DFT results

1. freestanding (011)-oriented Hf0.5Zr0.5O2 thin film 8 cation layers thick, cut from the ferroelectric orthorhombic Pca2_1 phase, polar axis c, Hf and Zr in alternate planes, with 3 HF taken up on each face per 37 Å² cell: one-shot HSE06 on r2SCAN+rVV10 orbitals and geometries (remark: not checked against measurements; the bare film is only metastable; sensitive to the arrangement of H) ionization energy shift with respect to the bare film (referenced to the bulk band edge, average of both faces) 1.41 eV
2. a free-standing (101) film of 8 cation layers cut from polar orthorhombic (Pca21) ZrO2, polar axis c, 1×2 cell, with 1 × (F⁻ added on the positive face and O replaced by F on the negative face) per 74 Å² cell: one-shot HSE06 on r2SCAN+rVV10 orbitals and geometries (remark: not checked against measurements; the bare film is only metastable) ionization energy shift with respect to the bare film (referenced to the bulk band edge, average of both faces) 0.66 eV